HSE06 gives the point defect Ga<sub>Sn</sub> in SnZnCu<sub>4</sub> (space group F-43m, no. 216) (1 in every 4 substituted) (remark: doubtful) a substitution energy of 0.3 eV. rVV10 gives the point defect Se<sub>S</sub> (site 2 of 8) in SnTi<sub>2</sub>ZrS<sub>8</sub> (space group P3m1, no. 156) (1 in every 24 substituted) a substitution energy of 0.6 eV. PBEsol gives the point defect W<sub>Mo</sub> in InMoF<sub>6</sub> (space group R-3, no. 148) (1 in every 4 substituted) a substitution energy of 1.3 eV. PBEsol predicts that the point defect As<sub>Zn</sub> (site 1 of 8) in ZnS (space group P3m1, no. 156) (1 in every 24 substituted) has a substitution energy of 3.8 eV. PBEsol gives Au substituting for Rh in TaNbMoRh (space group F-43m) (1 in 8) a substitution energy of 1.2 eV. PET-MAD-S 1.6+D3(BJ) (machine-learned potential) predicts that Li substituting for Na in Fr2NaTlCl6 (space group Fm-3m) (1 in 4) has a substitution energy of 0.1 eV. r²SCAN+SOC predicts that the point defect Pb<sub>Na</sub> (7-fold site) in PdNa<sub>2</sub>S<sub>2</sub> (space group Cmc2<sub>1</sub>, no. 36) (1 in every 12 substituted) has a substitution energy of 2.3 eV. r²SCAN+D3(BJ) predicts that Ti-site vanadium in Zn<sub>3</sub>NbTi<sub>2</sub> (space group P4/mmm, no. 123) (1 in every 8 substituted) (remark: doubtful: it includes the strain energy of another functional's geometry) has a substitution energy of -0.2 eV. SOGGA gives the point defect Br<sub>O</sub> in Fe<sub>2</sub>O<sub>3</sub> (space group R-3c, no. 167) (1 in every 24 substituted) (remark: doubtful: it includes the strain energy of another functional's geometry) a substitution energy of 7.6 eV. r2SCAN gives a Ge-on-Al substitution (next to 8 Al and 4 W) in Ti2WAgAl8 (space group P4mm, #99) (substituted fraction x = 1/16) (remark: doubtful: the cells may be in different spin or electronic states, so their differences needn't come from the stated change) a substitution energy of 1.0 eV. AM05 predicts that the point defect Ir<sub>Co</sub> in AlCuCoTa (space group F-43m, no. 216) (1 in every 8 substituted) (remark: doubtful: it includes the strain energy of another functional's geometry) has a substitution energy of -0.6 eV. HSE06 gives Bi substituting for Ge (site 2 of 2) in SnGe3O8 (space group C2) (1 in 6) a substitution energy of 3.7 eV. MACE-MPA-0 (machine-learned potential) predicts that the point defect Y<sub>Sr</sub> in ordered Sr<sub>0.125</sub>Ca<sub>0.875</sub> (space group Fm-3m, no. 225) (1 in every 4 substituted) has a substitution energy of 0.4 eV. SevenNet-l3i5 (machine-learned potential) predicts that Br substituting for S in Sr2SnO2S2 (space group C2/m) (1 in 8) has a substitution energy of -0.3 eV. PET-OMAD-S (machine-learned potential) gives the point defect Zr<sub>Hf</sub> in NiTiHf<sub>2</sub> (space group P4/mmm, no. 123) (1 in every 16 substituted) (remark: doubtful: the cells may differ in a second way, such as a distortion that only some of them made, so their differences needn't come from the stated change) a substitution energy of -0.3 eV. HSE06 gives the point defect S<sub>Te</sub> (next to 2 Cd and 2 Hg) in ordered Cd<sub>0.75</sub>Hg<sub>0.25</sub>Se<sub>0.5</sub>Te<sub>0.5</sub> (space group Cm, no. 8) (1 in every 8 substituted) (remark: doubtful: it includes the strain energy of another functional's geometry) a substitution energy of -0.1 eV. r2SCAN gives the point defect Cu<sub>Au</sub> (next to 6 Al) in Al<sub>5</sub>Au<sub>5</sub>Sr<sub>2</sub> (space group Pmmm, no. 47) (1 in every 10 substituted) a substitution energy of 0.8 eV. N12 predicts that the point defect Cd<sub>In</sub> in ordered In<sub>0.5</sub>Ga<sub>0.25</sub>Al<sub>0.25</sub>Te (space group I-42m, no. 121) (1 in every 8 substituted) (remark: doubtful: it includes the strain energy of another functional's geometry) has a substitution energy of 0.6 eV. r²SCAN+SOC gives Ge substituting for Ga (14-fold site) in Ru3PtGa4 (space group R-3m) (1 in 16) (remark: doubtful: it includes the strain energy of another functional's geometry) a substitution energy of 0.3 eV. r²SCAN+SOC gives the point defect Se<sub>Te</sub> in ordered YTe<sub>0.5</sub>S<sub>0.5</sub> (space group R3m, no. 160) (1 in every 13 substituted) (remark: doubtful: it includes the strain energy of another functional's geometry) a substitution energy of -0.7 eV. r²SCAN+SOC predicts that the point defect Sb<sub>P</sub> (next to 2 Sc and 4 Zr) in ZrScP<sub>2</sub> (space group P4/mmm, no. 123) (1 in every 16 substituted) has a substitution energy of 2.0 eV. OFR2 predicts that the point defect Sc<sub>Hf</sub> in Hf<sub>3</sub>La<sub>2</sub>O<sub>9</sub> (space group I23, no. 197) (1 in every 6 substituted) (remark: doubtful: it includes the strain energy of another functional's geometry) has a substitution energy of 2.8 eV. SOGGA predicts that the point defect H<sub>N</sub> in delta′-NbN (1 in every 18 substituted) (remark: doubtful: it includes the strain energy of another functional's geometry) has a substitution energy of 2.9 eV. HSE06 predicts that the point defect N<sub>As</sub> (site 3 of 8) in ordered In<sub>0.625</sub>Al<sub>0.375</sub>As (space group R3m, no. 160) (1 in every 24 substituted) (remark: doubtful: it includes the strain energy of another functional's geometry) has a substitution energy of 1.6 eV. HSE06 predicts that the point defect Ge<sub>Al</sub> (site 3 of 4) in Al<sub>4</sub>NP<sub>3</sub> (space group Cm, no. 8) (1 in every 16 substituted) has a substitution energy of 2.5 eV. HSE06 predicts that the point defect Be<sub>O</sub> (site 1 of 3) in γ-Ti<sub>3</sub>O<sub>5</sub> (space group C2/c, no. 15) (1 in every 20 substituted) has a substitution energy of 6.0 eV. HSE06 gives Na substituting for Ca (6-fold site) in Ca3Cu2 (space group P4/mbm) (1 in 18) a substitution energy of 0.6 eV. PBEsol gives Te substituting for Si in ZnSiO3 (space group Ibam) (1 in 8) a substitution energy of 5.8 eV. LDA gives the point defect Ga<sub>Si</sub> in ordered ZnGe<sub>0.5</sub>Si<sub>0.5</sub>As<sub>2</sub> (space group I-42m, no. 121) (1 in every 4 substituted) (remark: doubtful: it includes the strain energy of another functional's geometry) a substitution energy of -0.2 eV. LDA predicts that the point defect In<sub>Ti</sub> in PtTiS<sub>4</sub> (space group P-3m1, no. 164) (1 in every 4 substituted) (remark: doubtful: it includes the strain energy of another functional's geometry) has a substitution energy of 3.5 eV. HSE06 gives the point defect Br<sub>Se</sub> (next to 2 Cu and 2 Ge) in orthorhombic Cu<sub>2</sub>GeSe<sub>3</sub> (space group Imm2, no. 44) (1 in every 15 substituted) (remark: doubtful: a missing or small moment may come from starting with too little spin, or none) a substitution energy of 0.7 eV. r2SCAN gives the point defect Na<sub>Ca</sub> in Zn<sub>3</sub>RuCa<sub>2</sub> (space group R-3m, no. 166) (1 in every 8 substituted) a substitution energy of 0.6 eV.